| Compound | Symmetry | Theory | Result |
|---|---|---|---|
| Ni₃Mn₂V(PO₄)₆ | P1, No. 1 | r2SCAN+U | ΔEf -2.09 eV atom⁻¹ |
| Ni2Rh5Pt | I4/mmm | r2SCAN+SOC | magnetocrystalline anisotropy energy per unit volume -0.044 MJ/m³; MAE -0.0042 meV per magnetic atom |
| Rb2Au2PaTe4 | C2/m | r2SCAN+rVV10 | modulus of the gold nuclear quadrupole coupling e²Qq/h 540 MHz; highest nuclear quadrupole resonance frequency of gold 274 MHz |
| Ra2AmTaO6 | R-3 | DFT-r2SCAN | atomic volume 16.2 Å3/atom |